Computed values

crystal	space group	functional	DOS within ~0.2 eV of EF [states/eV per atom]	polarization-averaged intraband plasma energy [eV]	ωp (basal plane) [eV]	ħω_p,c [eV]	mean ρ0 × λ over crystal directions [10⁻¹⁶ Ω m²]	in-plane ρλ product [10⁻¹⁶ Ω m²]
TaNi2B2	I4/mmm	r²SCAN	0.554	5.402	4.322	7.085	9.194	12.90